First-principles data

HfCrSi (hafnium chromium silicide) (Pnma), (001) facet, 11.7 Å thin film by vdW-DF2 => work function Φ 4.48 eV
Fe5Zn (Cmmm), (010) surface, 5.9 Å film by MS-PBEl => total magnetic moment per atom 2.24 μB/atom
NbAuAl intermetallic (I4mm) by DFT (LDA) => D(E) averaged from about 0.4 eV below to about 0.4 eV above EF 0.501 states/eV per atom
WSTe, indium incorporated on the tungsten sublattice (6-fold site) in a sheet, substituted fraction x = 1/12 by r2SCAN+D3(BJ) => electron affinity 4.81 eV
LiCaAs (lithium calcium arsenide) (Pnma), (001) facet, 3.9 Å thin film by DFT-PBEsol => ionization potential (IP) 2.73 eV
A15 Nb3Ge (Pm-3n), Li substituting for Nb, 1 in 24 by DFT-r2SCAN => substitution energy 0.66 eV
KScSe2 (potassium scandium selenide) (R-3m), (11-20) facet, 5.9 Å thin film by r2SCAN+rVV10 => electron affinity 3.01 eV
CaLaNi4Ge2 (P-6m2), neutral Ca-on-La antisite, 32-atom cell by DFT-HSE06 => D(E) averaged from about 0.4 eV below to about 0.4 eV above EF 0.446 states/eV per atom
LiIn2Se3I (P1) by DFT-PBEsol => mean atomic volume 29.4 A^3/atom
Sn2Ge5 (tin germanide) (P-1) by DFT-r2SCAN => a-axis lattice constant 4.184 Å, b-axis lattice constant 5.949 Å, unit cell dimension c 15.13 Å
PdNi4 intermetallic (C2/m) by SevenNet-l3i5 (machine-learned potential) => G_VRH 59.77 GPa, VRH-averaged elastic modulus E 162.3 GPa, isotropic Poisson ratio (VRH) 0.358, aggregate compressional wave velocity VP 5.324 km s⁻¹, transverse elastic wave velocity in the polycrystal 2.504 km s⁻¹, Debye temperature (elastic) 367.6 K
Nb2VS6 (niobium vanadium sulfide) (P-31m) by HSE06+D3(BJ) (remark: doubtful: it includes the strain energy of another functional's geometry) => formation energy per atom -1.20 eV atom⁻¹
BaMgBiF (barium magnesium bismuth fluoride) (P4/nmm), (100) facet, 13.9 Å thin film by DFT (LDA) (remark: doubtful: it includes the strain energy of another functional's geometry) => surface energy per unit area 0.64 J m-2
In3Se2S2 (R3m) by DFT-r2SCAN => a-axis lattice constant 8.024 Å, unit cell dimension c 19.48 Å
Ag9Ge2O8I (C2/m) by DFT-r2SCAN => a-axis lattice constant 17.90 Å, b-axis lattice constant 6.753 Å, unit cell dimension c 5.702 Å
Ni7B3 (nickel boride) (P63mc), neutral nickel vacancy defect (site 1 of 3), B-rich case, periodic cell with 40 atoms by DFT-HSE06 (remark: doubtful: it includes the strain energy of another functional's geometry) => E_f 1.44 eV
SnGe3S2Te2 (Pm), nitrogen incorporated on the sulfur sublattice (5-fold site), substituted fraction x = 1/8 by DFT-PBEsol => substitution energy 1.76 eV
AlB2-type TaB2 (P6/mmm), (10-11) surface, 4.1 Å film by DFT-HSE06 (remark: doubtful: it includes the strain energy of another functional's geometry) => surface energy per unit area 2.03 J m-2
CaAu2Al intermetallic (R-3m), strontium incorporated on the calcium sublattice, substituted fraction x = 1/8 by DFT-PBEsol => substitution energy 0.11 eV
YPo (Fm-3m), Bi substituting for Po, 12.5% Bi by DFT-PBEsol => D(E) averaged from about 0.4 eV below to about 0.4 eV above EF 0.618 states/eV per atom
NaHgPS4 (I-4) by DFT-HSE06 => electron effective mass 0.44 m_0
Ag2HgSnSe2Te2 (Fmm2) by DFT (LDA) => D(E) averaged from about 0.4 eV below to about 0.4 eV above EF 0.176 states/eV per atom
Tl2O (thallous oxide) (R-3m), neutral copper interstitial defect, O-rich case, periodic cell with 24 atoms by optB86b-vdW (remark: doubtful: it includes the strain energy of another functional's geometry) => E_f 0.99 eV
NbRuCoAl (P4mm), neutral Al vacancy (site 2 of 3), 48-atom cell, from the pure elements by r2SCAN+rVV10 (remark: not the ground state; doubtful: it includes the strain energy of another functional's geometry) => E_f 4.09 eV